Computed values

Formula, Space group, Case, Functional, Result
WMoGe2Si2, C2/m, +0.75% equibiaxial strain in (010), DFT (PBEsol), lattice parameter along the a axis 8.687 Å; unit-cell parameter b 3.242 Å; unit cell dimension c 6.559 Å; ρ 9.331 g/cm³; average distance from each atom to its closest neighbor 2.641 Å; minimum first-shell coordination distance d_min of Mo 2.668 Å
Ag2ScAlO4, P-3m1, -, revPBE, formation enthalpy -1.98 eV atom⁻¹